Calculated properties

Compound	Space group	Theory	Remark	Largest imaginary phonon frequency [cm^-1]	Phonon cut-off frequency ν_max [cm^-1]	Highest longitudinal-optic mode frequency at the Brillouin zone centre [cm^-1]
PuO2(SeO3)	P2_1/m, monoclinic	r2SCAN+rVV10	has imaginary modes	-54	1006	1006
Li3BN2	P42/mnm	r²SCAN	has imaginary modes	-93	1797	1797